First-principles data

Compound; Symmetry; Case; Functional; Remark; Electron affinity [eV]
RbAuS (100) surface; Cmcm, #63; d_slab = 6.6 Å; PBEsol+D3(BJ); -; 2.42
Al3P2As (11-20) surface; P3m1, #156; d_slab = 5.9 Å; PBE+D3(BJ); -; 5.14
orthorhombic SiP; Cmc21; sheet, 2 layers; HSE06 hybrid DFT; doubtful: the result may have an error that comes from the set-up or the analysis; 3.75
MnBi2Te4; R-3m, #166; ultrathin sheet, 2-layer-thick film; r2SCAN meta-GGA; -; 3.94